When mobile holes (h⁺) in Ag4SiO4 (silver orthosilicate) (P42/n, tetragonal) is calculated with HSE06 with spin–orbit coupling, the Seebeck coefficient at 600 K and a carrier concentration of 1e+18 cm⁻³ is 668 μV/K, the Seebeck coefficient at 600 K and a carrier concentration of 1e+19 cm⁻³ is 470 μV/K, the Seebeck coefficient at 600 K and a carrier concentration of 1e+20 cm⁻³ is 275 μV/K and the Seebeck coefficient at 600 K and a carrier concentration of 1e+21 cm⁻³ is 107 μV/K.
When mobile holes (h⁺) in SnAlAgTe4 (I-4, tetragonal) is calculated with HSE06 with spin–orbit coupling, the maximum PF/τ at 300 K with a Seebeck coefficient of at least 100 μV/K in magnitude is 2.3 ×10¹⁰ W/(m K² s) and the maximum PF/τ at 600 K with a Seebeck coefficient of at least 100 μV/K in magnitude is 21 ×10¹⁰ W/(m K² s).